Calculated properties

According to r2SCAN+rVV10, a free-standing (111) film of 5 cation layers cut from non-polar orthorhombic (Pbcn) ZrO2 (indexed on a 5.0 × 5.6 × 5.2 Å cell, with 2 × (O replaced by NH) on each face per 48 Å² cell) (remark: not checked against measurements; the Pbcn crystal isn't quite a minimum; it may have no barrier to the lower form; sensitive to the arrangement of H; only metastable) has an absolute difference in E_vac between the top and bottom surfaces of 0.01 eV and a shift in bulk-based ionization potential from the bare-slab value (averaged over both surfaces) of -0.32 eV.
According to PBEsol on r2SCAN+rVV10 geometries, a free-standing (101) film of 5 cation layers cut from tetragonal (P42/nmc) Hf0.5Zr0.5O2 (indexed on a 3.6 × 3.6 × 5.2 Å cell, Hf and Zr in alternate planes, with 2 × (O replaced by NH) on each face per 45 Å² cell) (remark: not checked against measurements; sensitive to the arrangement of H) has an absolute difference in E_vac between the top and bottom surfaces of 0.03 eV.